ZnBeTe2 (P-4m2) by phonons at Γ and the response to a field (r2SCAN) → static dielectric constant εs (AMSET input) 9.4, effective PO phonon energy ħω_PO 32 meV
trigonal Ti-Cr-Al compound Ti3CrAl2 (P-3m1, no. 164) by DFT-r2SCAN → elastic shear modulus 72 GPa, Young's modulus (Y) 184 GPa
CaPdZn (Pnma) by DFT-r2SCAN → heat of formation -0.65 eV atom⁻¹
tetragonal titanium tin oxide TiSn2O6 (P4_2/mnm, no. 136) by DFT-r2SCAN → lattice thermal conductivity κa at 300 K from r2SCAN BTE calculations 17.65 W/(m K), lattice thermal cond. κ_latt ∥ b (T = 300 K, r2SCAN, Boltzmann eq.) 17.65 W/(m K), κL along c at 300 K (r2SCAN-BTE) 21.08 W/(m K), mean free path above which phonons carry half of the heat at 300 K (Boltzmann transport, r²SCAN) 63.0 nm, isotope-pure κph at T = 300 K, averaged over directions (BTE, r2SCAN) 19.26 W/(m K), four-phonon scattering fraction for heat-carrying modes at 300 K from the Boltzmann transport equation with r2SCAN 4.0 %